1. clean amorphous InGaZnO4, C atom (bonded to 3 H and C; 0.5 Å above the adsorbate-free surface's top heavy atom; one of 3 alike) of intact adsorbed Si(OEt)4, surface coverage 0.86 nm⁻²: PBEsol ΔSCF on r2SCAN+rVV10 geometries (remark: not checked against measurements; one small patch, and a learned potential made the glass; at best metastable, as a reacted form is lower) core-level C 1s binding-energy shift (relative to C bonded to 3 H and C in gaseous Si(OEt)4) -0.35 eV